Calculated properties

- CsInBiSb (cesium indium bismuth antimonide) in Cmme, #67: r2SCAN+rVV10 modulus of rigidity (G) 10 GPa, Young's modulus 26 GPa